Relaxed structures from a DFT study of N on P's site at the P core of the 30° Shockley partial in BP (F-43m)

They can include metastable forms and reference structures, such as a clean host or a free molecule. Learned potentials proposed many of the starting structures, and made any amorphous part.

The defect in the dipole's cell (B288NP287, charge -1, net moment 1 μB), relaxed in r2SCAN:
576
Lattice="17.1489 -15.7539 0.7958 16.2748 15.7539 -0.6512 0 0 12.8304" pbc="T T T"
P 10.003 7.53 -0.246
B 11.874 8.184 -0.156
B 22.995 8.207 -0.194
P 13.76 4.899 -0.102
P 19.334 4.912 -0.083
B 15.617 5.556 -0.082
B 21.172 5.578 -0.125
P 15.606 7.522 -0.094
P 21.158 7.535 -0.134
B 17.461 8.177 -0.09
P 17.473 10.141 -0.068
P 11.894 10.162 -0.136
B 13.769 10.805 -0.076
B 19.325 10.797 -0.087
P 17.538 2.288 -0.015
B 13.797 2.933 -0.047
B 19.374 2.95 -0.04
P 13.819 12.773 -0.013
P 19.361 12.758 -0.039
B 15.694 13.429 0.012
P 15.779 -0.334 0.085
B 12.039 0.302 0.092
B 17.612 0.323 0.065
B 10.344 -2.33 0.224
B 21.468 -2.281 0.211
P 10.188 -0.377 0.161
P 23.419 -5.551 0.361
B 8.553 -4.941 0.397
B 25.29 -4.866 0.449
P 8.533 -2.986 0.4
P 25.293 -2.861 0.407
P 6.721 -5.604 0.474
B 4.929 -2.347 0.564
B 27.212 -2.253 0.729
P 5.086 -0.38 0.725
B 3.265 0.314 0.794
P 32.976 -0.338 0.928
B 31.158 0.335 0.971
P 3.391 2.293 0.961
B 5.292 2.914 1.045
P 27.369 -0.282 1.089
P 5.318 4.896 1.11
B 27.601 3.026 1.228
P 27.619 4.969 1.256
B 7.192 5.544 1.256
B 9.069 8.208 1.323
P 9.055 2.157 1.429
P 25.769 2.397 1.411
P 10.934 4.865 1.424
B 23.933 5.615 1.373
P 23.922 7.557 1.379
B 10.948 2.869 1.489
B 22.14 2.97 1.504
P 16.556 4.905 1.531
P 22.105 4.93 1.465
B 12.805 5.54 1.481
B 18.404 5.564 1.52
P 12.804 7.519 1.464
P 18.39 7.527 1.509
B 14.671 8.174 1.504
B 20.238 8.189 1.481
P 14.689 10.145 1.528
P 20.247 10.152 1.5
B 16.553 10.799 1.545
B 20.401 0.333 1.641
P 14.75 2.283 1.578
P 20.314 2.298 1.564
B 16.597 2.941 1.576
P 16.6 12.766 1.602
B 18.46 13.423 1.594
B 16.832 -12.774 1.748
P 12.99 -0.344 1.704
P 18.569 -0.33 1.671
P 24.075 -0.274 1.667
B 14.831 0.32 1.674
P 14.974 -13.434 1.754
P 16.872 -10.81 1.806
B 18.734 -10.159 1.825
P 18.747 -8.191 1.848
B 15.035 -7.53 1.842
P 15.018 -5.57 1.83
B 16.863 -4.915 1.82
P 11.266 -2.967 1.841
P 16.818 -2.951 1.774
B 13.095 -2.304 1.783
B 18.662 -2.294 1.771
B 9.002 0.131 1.765
B 13.187 -10.138 1.853
P 13.189 -8.183 1.87
B 20.611 -7.541 1.889
P 20.602 -5.568 1.871
B 11.311 -4.926 1.882
B 22.462 -4.903 1.929
P 22.43 -2.929 1.863
B 24.283 -2.232 1.921
P 24.354 -8.217 2.029
B 9.491 -7.543 1.964
P 9.477 -5.592 1.97
B 7.627 -2.118 2.016
N 7.641 -0.562 2.015
B 25.764 0.537 1.985
P 26.233 -5.553 2.096
B 5.822 -4.937 2.099
P 5.836 -2.972 2.14
B 28.116 -4.923 2.252
P 28.156 -2.949 2.32
B 6.298 0.144 2.289
B 30.059 -2.314 2.394
P 2.303 -0.346 2.367
B 0.475 0.328 2.413
P 30.249 -0.333 2.559
B 28.469 0.338 2.635
P 6.266 2.192 2.635
P 28.516 2.333 2.775
B 8.129 2.877 2.944
P 8.134 4.867 2.906
B 26.697 5.624 2.88
B 24.839 3.118 2.977
P 24.839 5.019 2.971
B 10 5.544 2.992
P 10.005 7.534 2.96
B 23.001 8.191 3.011
P 11.937 2.259 3.134
P 23.055 2.336 3.112
P 13.758 4.897 3.104
P 19.337 4.91 3.123
B 15.615 5.556 3.124
B 21.177 5.574 3.08
P 15.605 7.521 3.112
P 21.159 7.53 3.072
B 11.874 8.187 3.053
B 17.46 8.177 3.117
P 17.472 10.141 3.138
P 11.892 10.165 3.073
B 13.767 10.807 3.134
B 19.325 10.798 3.121
B 23.09 0.356 3.217
P 17.543 2.288 3.19
B 13.794 2.931 3.156
B 19.38 2.948 3.165
P 13.813 12.775 3.199
P 19.359 12.76 3.176
B 15.688 13.43 3.223
P 17.74 -13.442 3.337
P 15.793 -0.333 3.282
P 21.302 -0.316 3.279
B 12.021 0.301 3.287
B 17.629 0.324 3.265
B 14.077 -12.761 3.384
B 19.615 -12.785 3.363
P 14.104 -10.801 3.436
P 19.658 -10.819 3.428
B 15.954 -10.149 3.419
P 15.962 -8.186 3.441
B 17.815 -7.534 3.446
P 17.801 -5.569 3.433
B 14.086 -4.918 3.433
P 14.04 -2.957 3.388
P 19.61 -2.95 3.4
B 15.876 -2.297 3.364
B 21.456 -2.28 3.421
P 10.169 -0.384 3.357
B 21.532 -10.178 3.489
P 10.423 -8.189 3.543
P 21.549 -8.199 3.508
B 12.264 -7.531 3.484
P 12.247 -5.577 3.473
B 19.654 -4.916 3.454
B 10.34 -2.33 3.463
B 23.418 -7.542 3.599
P 23.421 -5.552 3.567
B 8.546 -4.935 3.585
P 8.519 -2.965 3.584
P 25.305 -2.873 3.608
P 6.72 -5.612 3.677
B 25.295 -4.871 3.653
B 4.931 -2.346 3.79
B 27.236 -2.265 3.918
P 5.113 -0.376 3.89
B 25.8 0.532 3.873
B 3.274 0.316 3.962
P 27.479 -0.296 4.188
P 32.957 -0.337 4.151
B 31.133 0.334 4.2
P 3.391 2.294 4.157
B 5.29 2.913 4.223
P 5.318 4.899 4.301
B 27.616 3.031 4.405
P 25.793 2.391 4.475
P 27.624 4.971 4.453
B 7.191 5.548 4.46
B 9.068 8.21 4.531
P 9.115 2.225 4.645
P 10.953 4.89 4.631
B 23.933 5.613 4.606
P 23.923 7.554 4.603
B 10.983 2.914 4.698
B 22.135 2.97 4.721
P 16.556 4.904 4.736
P 22.102 4.929 4.681
B 12.817 5.553 4.688
B 18.402 5.559 4.726
P 12.811 7.526 4.671
P 18.385 7.519 4.715
B 14.676 8.177 4.711
B 20.229 8.173 4.688
P 14.692 10.146 4.734
P 20.23 10.127 4.708
P 24.18 -0.269 4.763
P 14.755 2.283 4.78
P 20.31 2.297 4.779
B 16.599 2.941 4.78
B 16.554 10.799 4.751
P 16.597 12.765 4.808
B 18.453 13.424 4.8
P 13.019 -0.345 4.888
P 18.561 -0.33 4.893
B 14.849 0.32 4.867
B 20.385 0.332 4.87
P 14.968 -13.434 4.966
B 16.828 -12.774 4.957
P 16.87 -10.809 5.014
B 18.732 -10.157 5.031
B 15.036 -7.53 5.049
P 15.018 -5.57 5.037
B 16.863 -4.915 5.028
P 11.288 -2.982 5.044
P 16.817 -2.952 4.981
B 13.109 -2.308 4.987
B 18.66 -2.295 4.981
B 9.267 0.272 4.988
B 13.19 -10.136 5.056
P 13.191 -8.183 5.075
P 18.747 -8.189 5.054
B 20.611 -7.537 5.095
P 20.604 -5.564 5.078
B 11.32 -4.938 5.086
B 22.468 -4.897 5.135
P 22.44 -2.92 5.066
B 24.306 -2.225 5.112
P 24.353 -8.214 5.237
B 9.496 -7.556 5.161
P 9.487 -5.612 5.156
P 26.23 -5.55 5.306
B 5.795 -4.983 5.31
B 7.624 -2.427 5.27
P 5.798 -3.043 5.356
B 28.111 -4.917 5.464
P 28.146 -2.939 5.536
B 30.043 -2.308 5.608
P 2.305 -0.344 5.556
B 0.486 0.329 5.606
B 5.915 0.304 5.568
P 7.615 -0.54 5.679
P 30.164 -0.323 5.792
B 28.318 0.363 5.872
P 6.193 2.262 5.857
P 28.47 2.341 5.988
P 8.127 4.87 6.113
B 26.705 5.608 6.085
B 8.122 2.873 6.153
B 24.901 2.964 6.176
P 24.872 4.936 6.174
B 10.002 5.546 6.199
P 10.004 7.535 6.167
B 22.995 8.19 6.219
P 11.967 2.274 6.341
P 23.08 2.315 6.314
P 13.767 4.906 6.311
P 19.333 4.909 6.331
B 15.621 5.559 6.332
B 21.17 5.572 6.289
P 15.607 7.524 6.32
P 21.155 7.526 6.28
B 11.877 8.187 6.259
B 17.46 8.176 6.325
P 17.468 10.139 6.347
P 11.894 10.164 6.278
B 13.769 10.806 6.338
B 19.318 10.79 6.329
B 23.223 0.359 6.398
P 17.539 2.287 6.398
B 13.814 2.941 6.364
B 19.374 2.948 6.374
P 13.816 12.774 6.402
P 19.343 12.753 6.381
B 15.689 13.43 6.427
P 17.742 -13.44 6.541
P 15.787 -0.335 6.492
P 21.372 -0.318 6.468
B 12.123 0.311 6.486
B 17.616 0.323 6.475
B 14.055 -12.767 6.594
B 19.615 -12.783 6.564
P 14.095 -10.804 6.645
P 19.658 -10.817 6.632
B 15.949 -10.151 6.627
P 15.96 -8.187 6.649
P 17.802 -5.568 6.641
B 14.086 -4.92 6.641
P 14.045 -2.959 6.596
P 19.615 -2.946 6.606
B 15.878 -2.299 6.573
B 21.467 -2.281 6.626
P 10.328 -0.368 6.552
B 21.532 -10.179 6.691
P 10.422 -8.199 6.75
P 21.548 -8.198 6.713
B 12.265 -7.539 6.692
B 17.815 -7.534 6.654
P 12.249 -5.585 6.682
B 19.656 -4.913 6.661
B 10.366 -2.345 6.654
B 23.417 -7.539 6.806
P 23.419 -5.549 6.776
B 8.579 -5.026 6.792
P 8.578 -3.114 6.789
P 25.293 -2.86 6.822
P 6.72 -5.628 6.884
B 25.29 -4.865 6.864
B 4.907 -2.349 6.991
B 27.212 -2.253 7.144
P 4.958 -0.354 7.128
B 3.176 0.329 7.204
P 32.97 -0.337 7.339
B 31.154 0.335 7.384
P 3.367 2.306 7.374
P 27.37 -0.282 7.504
B 5.268 2.947 7.45
P 5.307 4.917 7.518
B 27.601 3.027 7.644
P 27.619 4.97 7.673
B 7.188 5.551 7.67
B 9.069 8.211 7.738
P 9.144 2.238 7.841
P 25.769 2.397 7.827
P 10.961 4.899 7.837
B 23.934 5.608 7.788
P 23.924 7.547 7.794
B 11.002 2.927 7.901
B 22.139 2.967 7.92
P 16.558 4.905 7.946
P 22.104 4.926 7.88
B 12.823 5.56 7.896
B 18.403 5.56 7.936
P 12.813 7.531 7.879
P 18.386 7.52 7.924
B 14.676 8.181 7.92
B 20.231 8.173 7.896
P 14.69 10.148 7.943
P 20.233 10.128 7.913
P 7.675 -0.547 8.047
P 14.761 2.285 7.993
P 20.313 2.296 7.979
B 16.603 2.942 7.991
B 16.551 10.8 7.961
P 16.592 12.766 8.019
B 18.447 13.423 8.011
P 13.039 -0.344 8.114
P 18.567 -0.331 8.087
P 24.075 -0.274 8.082
B 9.389 0.29 8.124
B 14.86 0.321 8.088
B 20.4 0.332 8.057
P 14.971 -13.433 8.168
B 16.828 -12.773 8.161
P 16.87 -10.809 8.22
B 18.732 -10.157 8.238
P 15.019 -5.57 8.246
B 16.864 -4.915 8.236
P 16.82 -2.952 8.19
B 13.116 -2.308 8.197
B 18.663 -2.295 8.187
B 13.187 -10.139 8.269
P 13.19 -8.185 8.286
P 18.746 -8.19 8.262
B 15.035 -7.531 8.258
B 20.609 -7.54 8.302
P 20.601 -5.567 8.286
B 11.323 -4.942 8.296
B 22.462 -4.902 8.345
P 11.293 -2.983 8.255
P 22.429 -2.928 8.278
B 24.282 -2.232 8.337
P 24.353 -8.212 8.444
B 9.501 -7.569 8.378
P 9.497 -5.633 8.381
B 7.653 -2.448 8.383
B 25.764 0.537 8.401
P 26.233 -5.551 8.511
B 5.8 -4.982 8.511
P 5.812 -3.038 8.544
B 28.117 -4.922 8.667
P 28.156 -2.948 8.736
B 6.018 0.289 8.702
B 30.058 -2.313 8.81
P 2.267 -0.344 8.79
B 0.452 0.33 8.834
P 30.25 -0.333 8.976
P 6.216 2.254 9.045
B 28.47 0.339 9.052
P 28.516 2.334 9.192
P 8.131 4.87 9.316
B 26.697 5.624 9.302
B 8.133 2.87 9.352
B 24.839 3.118 9.394
P 24.839 5.019 9.389
B 10.005 5.547 9.406
P 10.005 7.537 9.376
B 23.002 8.181 9.426
P 23.055 2.336 9.529
P 13.766 4.905 9.52
P 19.337 4.908 9.539
B 15.621 5.559 9.54
B 21.176 5.57 9.497
P 15.607 7.524 9.528
P 21.158 7.525 9.487
B 11.876 8.189 9.469
B 17.461 8.177 9.532
P 11.892 10.167 9.49
B 19.324 10.794 9.535
B 23.089 0.356 9.633
P 11.962 2.274 9.552
P 17.544 2.287 9.608
B 13.81 2.94 9.574
B 19.38 2.947 9.582
P 17.472 10.141 9.553
B 13.768 10.808 9.55
P 13.813 12.776 9.616
P 19.359 12.758 9.584
B 15.686 13.43 9.641
P 15.794 -0.334 9.708
P 21.301 -0.316 9.696
B 12.093 0.31 9.699
B 17.63 0.324 9.686
P 17.73 -13.44 9.754
B 14.077 -12.762 9.801
B 19.603 -12.779 9.78
P 19.652 -10.814 9.844
B 15.954 -10.149 9.836
P 14.046 -2.958 9.808
P 19.61 -2.95 9.816
B 15.88 -2.298 9.782
B 21.456 -2.28 9.838
P 10.282 -0.367 9.751
P 14.104 -10.801 9.853
B 21.527 -10.17 9.905
P 15.962 -8.186 9.858
P 21.546 -8.194 9.924
B 12.265 -7.534 9.903
B 17.815 -7.534 9.863
P 12.25 -5.581 9.894
P 17.8 -5.57 9.85
B 14.087 -4.918 9.851
B 19.654 -4.916 9.871
B 10.36 -2.333 9.855
P 10.423 -8.189 9.968
B 23.417 -7.54 10.015
P 23.42 -5.551 9.983
B 8.568 -4.983 9.994
P 8.558 -3.042 9.98
P 25.305 -2.873 10.024
P 6.723 -5.626 10.089
B 25.295 -4.871 10.069
B 4.935 -2.349 10.19
B 27.236 -2.265 10.334
P 5.066 -0.369 10.309
B 25.8 0.532 10.29
B 3.239 0.32 10.386
P 27.48 -0.296 10.604
P 32.956 -0.337 10.577
B 31.133 0.334 10.622
P 3.379 2.299 10.573
B 5.274 2.934 10.647
P 5.311 4.91 10.72
B 27.616 3.032 10.823
P 25.793 2.391 10.892
P 27.624 4.972 10.873
B 7.19 5.546 10.875
B 9.068 8.209 10.947
P 9.124 2.238 11.047
P 10.956 4.894 11.046
B 23.933 5.616 11.024
P 23.922 7.559 11.024
B 10.987 2.921 11.111
B 22.135 2.971 11.138
P 22.103 4.931 11.098
B 12.819 5.556 11.104
B 18.402 5.56 11.142
P 12.812 7.527 11.087
P 18.386 7.521 11.132
B 14.677 8.179 11.128
B 20.231 8.175 11.103
P 20.234 10.129 11.121
P 24.18 -0.268 11.178
P 14.754 2.283 11.202
P 20.31 2.298 11.196
B 16.599 2.941 11.199
P 16.556 4.904 11.153
P 14.693 10.147 11.151
B 16.556 10.8 11.168
P 16.602 12.766 11.223
B 18.462 13.424 11.214
P 13.007 -0.345 11.329
P 18.56 -0.33 11.312
B 9.316 0.292 11.307
B 14.842 0.32 11.299
B 20.385 0.332 11.287
P 14.967 -13.434 11.385
B 16.827 -12.774 11.378
P 16.869 -10.809 11.432
B 16.863 -4.915 11.445
P 16.817 -2.952 11.4
B 13.106 -2.306 11.404
B 18.659 -2.295 11.398
B 18.732 -10.158 11.451
B 13.19 -10.136 11.474
P 13.191 -8.182 11.494
P 18.747 -8.189 11.472
B 15.036 -7.529 11.466
B 20.611 -7.538 11.514
P 15.018 -5.569 11.456
P 20.604 -5.565 11.495
B 11.317 -4.932 11.502
P 11.283 -2.976 11.46
P 22.44 -2.92 11.482
B 24.306 -2.225 11.527
P 7.628 -0.536 11.533
B 9.492 -7.543 11.592
P 9.481 -5.593 11.595
B 22.468 -4.898 11.551
B 7.634 -2.425 11.608
P 24.353 -8.215 11.651
P 26.23 -5.55 11.722
B 5.8 -4.981 11.718
P 5.81 -3.042 11.756
B 28.111 -4.918 11.88
P 28.146 -2.94 11.953
B 30.043 -2.308 12.025
P 2.325 -0.345 11.99
B 0.499 0.328 12.034
B 5.991 0.305 11.97
P 30.164 -0.324 12.211
B 28.318 0.362 12.289
P 6.202 2.258 12.257
P 28.471 2.339 12.404
P 8.126 4.862 12.525
B 26.703 5.613 12.505
B 8.11 2.861 12.562
B 24.901 2.966 12.592
P 24.872 4.939 12.591
B 9.997 5.538 12.615
P 23.081 2.316 12.729
B 23.224 0.36 12.814
P 11.942 2.261 12.762
P 21.374 -0.318 12.883
P 17.747 -13.442 12.961
B 14.056 -12.768 13.011
B 19.62 -12.787 12.988
B 15.95 -10.152 13.044
P 14.036 -2.956 13.016
P 19.616 -2.946 13.022
B 15.872 -2.297 12.991
P 14.096 -10.804 13.061
P 19.66 -10.82 13.052
B 21.535 -10.183 13.116
P 15.961 -8.187 13.065
P 21.55 -8.202 13.134
B 12.261 -7.533 13.11
B 17.815 -7.534 13.07
P 12.242 -5.576 13.101
P 17.802 -5.568 13.057
B 14.082 -4.917 13.059
B 19.657 -4.914 13.078
P 10.418 -8.19 13.172
B 23.418 -7.542 13.223
